First-principles data

## Ba₄CuAu₃ in Pmm2
r2SCAN meta-GGA results
number of electrons in occupied 5p states per Ba atom: 6.0
normalized first moment of the occupied Ba 5p projected density of states about E_F: -14.33 eV
number of electrons in occupied 3d states per Cu atom: 9.9
normalized first moment of the occupied Cu 3d projected density of states about E_F: -2.71 eV
number of electrons in occupied 5d states per Au atom: 9.8
normalized first moment of the occupied Au 5d projected density of states about E_F: -4.68 eV

## Y₄PdIn₃ in P4/mmm
r2SCAN meta-GGA results
number of electrons in occupied 5p states per In atom: 2.3
normalized first moment of the occupied In 5p projected density of states about E_F: -2.19 eV

## LaYPtZn in Amm2
r2SCAN meta-GGA results
number of electrons in occupied 5d states per La atom: 2.5
normalized first moment of the occupied La 5d projected density of states about E_F: -2.03 eV
number of electrons in occupied 4f states per La atom: 0.2
normalized first moment of the occupied La 4f projected density of states about E_F: -1.77 eV
number of electrons in occupied 4d states per Y atom: 2.0
normalized first moment of the occupied Y 4d projected density of states about E_F: -1.99 eV

## Fr₂PtCl₆ in Fm3̄m
r2SCAN+rVV10 results
number of electrons in occupied 5d states per Pt atom: 8.0
centroid of the occupied Pt 5d PDOS (E_VBM = 0): -3.10 eV
number of electrons in occupied 3p states per Cl atom: 5.4
centroid of the occupied Cl 3p PDOS (E_VBM = 0): -1.50 eV

## KIn(SeO4)2 in R-3
r2SCAN meta-GGA results
number of electrons in occupied 4p states per Se atom: 1.4
centroid of the occupied Se 4p PDOS (E_VBM = 0): -5.07 eV
number of electrons in occupied 2p states per O atom: 4.9
centroid of the occupied O 2p PDOS (E_VBM = 0): -1.98 eV

## CeCo₃B₂ in P6/mmm
r2SCAN meta-GGA results
number of electrons in occupied 2p states per B atom: 2.6
normalized first moment of the occupied B 2p projected density of states about E_F: -4.01 eV

## HoNiGe in Pnma
r2SCAN meta-GGA results
number of electrons in occupied 4p states per Ge atom: 3.2
normalized first moment of the occupied Ge 4p projected density of states about E_F: -2.87 eV

## CeHSe in P6₃/mmc
r2SCAN meta-GGA results
number of electrons in occupied 5d states per Ce atom: 1.9
number of electrons in occupied 4f states per Ce atom: 1.2
centroid of the occupied Ce 4f PDOS (E_VBM = 0): -0.44 eV
number of electrons in occupied 1s states per H atom: 1.1
centroid of the occupied H 1s PDOS (E_VBM = 0): -3.59 eV
number of electrons in occupied 4p states per Se atom: 4.5

## Mn5Ga in Cmmm
r2SCAN meta-GGA results
number of electrons in occupied 3d states per Mn atom: 5.6
normalized first moment of the occupied Mn 3d projected density of states about E_F: -3.40 eV
number of electrons in occupied 4s states per Ga atom: 1.4
normalized first moment of the occupied Ga 4s projected density of states about E_F: -7.10 eV
number of electrons in occupied 4p states per Ga atom: 3.2
normalized first moment of the occupied Ga 4p projected density of states about E_F: -3.30 eV

## Rb2Al2Sb2O7 in P-3m1
r2SCAN meta-GGA results
number of electrons in occupied 5p states per Sb atom: 1.7
centroid of the occupied Sb 5p PDOS (E_VBM = 0): -2.75 eV
number of electrons in occupied 2p states per O atom: 5.2
centroid of the occupied O 2p PDOS (E_VBM = 0): -2.05 eV

## AgGaAl₁₄ in Amm2
r2SCAN meta-GGA results
number of electrons in occupied 4d states per Ag atom: 9.7
normalized first moment of the occupied Ag 4d projected density of states about E_F: -6.10 eV
number of electrons in occupied 4s states per Ga atom: 1.2
normalized first moment of the occupied Ga 4s projected density of states about E_F: -6.01 eV
number of electrons in occupied 4p states per Ga atom: 2.2
normalized first moment of the occupied Ga 4p projected density of states about E_F: -4.41 eV

## Sr₂MnSb₂ in Pnma
r2SCAN+rVV10 results
number of electrons in occupied 3d states per Mn atom: 5.5
centroid of the occupied Mn 3d PDOS (E_VBM = 0): -3.27 eV
number of electrons in occupied 5s states per Sb atom: 1.8
centroid of the occupied Sb 5s PDOS (E_VBM = 0): -8.70 eV
number of electrons in occupied 5p states per Sb atom: 4.8
centroid of the occupied Sb 5p PDOS (E_VBM = 0): -1.71 eV

## Na₈Bi₂Te in Immm
r2SCAN+rVV10 results
number of electrons in occupied 6s states per Bi atom: 1.8
centroid of the occupied Bi 6s PDOS (E_VBM = 0): -9.68 eV
number of electrons in occupied 6p states per Bi atom: 4.7
centroid of the occupied Bi 6p PDOS (E_VBM = 0): -1.04 eV
number of electrons in occupied 5s states per Te atom: 1.8
centroid of the occupied Te 5s PDOS (E_VBM = 0): -10.91 eV

## Ga₂₇As₂₅N₂ in P1
r2SCAN meta-GGA results
number of electrons in occupied 4s states per Ga atom: 1.0
centroid of the occupied Ga 4s PDOS (E_VBM = 0): -7.06 eV
number of electrons in occupied 4p states per Ga atom: 1.7
centroid of the occupied Ga 4p PDOS (E_VBM = 0): -4.21 eV
number of electrons in occupied 4s states per As atom: 1.4
centroid of the occupied As 4s PDOS (E_VBM = 0): -11.02 eV

## MnNiRhIn in F4̄3m
r2SCAN meta-GGA results
number of electrons in occupied 3d states per Mn atom: 5.5
normalized first moment of the occupied Mn 3d projected density of states about E_F: -2.97 eV
number of electrons in occupied 3d states per Ni atom: 8.9
normalized first moment of the occupied Ni 3d projected density of states about E_F: -2.20 eV
number of electrons in occupied 4d states per Rh atom: 8.5
normalized first moment of the occupied Rh 4d projected density of states about E_F: -2.69 eV

## La₄IrCu₃ in Pmm2
r2SCAN meta-GGA results
number of electrons in occupied 5d states per La atom: 2.3
normalized first moment of the occupied La 5d projected density of states about E_F: -1.96 eV
number of electrons in occupied 4f states per La atom: 0.2
normalized first moment of the occupied La 4f projected density of states about E_F: -1.80 eV
number of electrons in occupied 5d states per Ir atom: 8.0
normalized first moment of the occupied Ir 5d projected density of states about E_F: -2.48 eV

## C₃H₂K₂O₅ in P2₁/c
r2SCAN+rVV10 results
number of electrons in occupied 2p states per O atom: 4.8
centroid of the occupied O 2p PDOS (E_VBM = 0): -2.74 eV

## Na₃CuH₄ in Pmn2₁
r2SCAN meta-GGA results
number of electrons in occupied 3d states per Cu atom: 9.8
centroid of the occupied Cu 3d PDOS (E_VBM = 0): -1.63 eV
number of electrons in occupied 1s states per H atom: 1.5
centroid of the occupied H 1s PDOS (E_VBM = 0): -3.14 eV

## K2CeScTe4 in P2/m
r2SCAN+rVV10 results
number of electrons in occupied 3p states per K atom: 6.0
centroid of the occupied K 3p PDOS (E_VBM = 0): -14.50 eV
number of electrons in occupied 5d states per Ce atom: 1.8
number of electrons in occupied 4f states per Ce atom: 1.2
centroid of the occupied Ce 4f PDOS (E_VBM = 0): -0.18 eV
number of electrons in occupied 3d states per Sc atom: 1.6

## SrPdAu₂ in R3̄m
r2SCAN meta-GGA results
number of electrons in occupied 4d states per Pd atom: 9.6
normalized first moment of the occupied Pd 4d projected density of states about E_F: -2.49 eV
number of electrons in occupied 5d states per Au atom: 9.7
normalized first moment of the occupied Au 5d projected density of states about E_F: -4.82 eV

## CsHgBeF₆ in C2
r2SCAN meta-GGA results
number of electrons in occupied 5p states per Cs atom: 6.0
centroid of the occupied Cs 5p PDOS (E_VBM = 0): -4.43 eV
number of electrons in occupied 5d states per Hg atom: 9.5
centroid of the occupied Hg 5d PDOS (E_VBM = 0): -4.81 eV
number of electrons in occupied 2p states per F atom: 5.6
centroid of the occupied F 2p PDOS (E_VBM = 0): -2.09 eV

## TiNi₃Zn₂ in P3̄m1
r2SCAN meta-GGA results
number of electrons in occupied 3d states per Ti atom: 3.1
normalized first moment of the occupied Ti 3d projected density of states about E_F: -2.51 eV
number of electrons in occupied 3d states per Ni atom: 8.9
normalized first moment of the occupied Ni 3d projected density of states about E_F: -2.18 eV
number of electrons in occupied 3d states per Zn atom: 10
normalized first moment of the occupied Zn 3d projected density of states about E_F: -7.38 eV

## Zr₃RhPt₂In₂Al in Amm2
r2SCAN meta-GGA results
number of electrons in occupied 5s states per In atom: 1.1
normalized first moment of the occupied In 5s projected density of states about E_F: -6.27 eV
number of electrons in occupied 5p states per In atom: 2.4
normalized first moment of the occupied In 5p projected density of states about E_F: -2.86 eV
number of electrons in occupied 3p states per Al atom: 2.3
normalized first moment of the occupied Al 3p projected density of states about E_F: -3.09 eV

## C10H8Br2HgN2S2 in C2/c
r2SCAN+rVV10 results
number of electrons in occupied 2p states per C atom: 2.8
centroid of the occupied C 2p PDOS (E_VBM = 0): -4.84 eV
number of electrons in occupied 3p states per S atom: 3.8
centroid of the occupied S 3p PDOS (E_VBM = 0): -2.81 eV
number of electrons in occupied 4p states per Br atom: 5.6
centroid of the occupied Br 4p PDOS (E_VBM = 0): -0.94 eV